Simulation summary

Q: What does PBEsol on r2SCAN+rVV10 geometries give for a perovskite (CaTiO₃)_8 cell with Ga occupying 1 and Ta occupying 1 of the Ti positions (most favorable arrangement found, cell and ions relaxed, space group P1, referred to pseudo-cubic axes a ≤ b ≤ c) (remark: not checked against measurements)?
A: The ⟨Z*aa⟩ of O is -2.95 e, the mean O BEC along b is -2.97 e and the ⟨Z*cc⟩ of O is -2.94 e.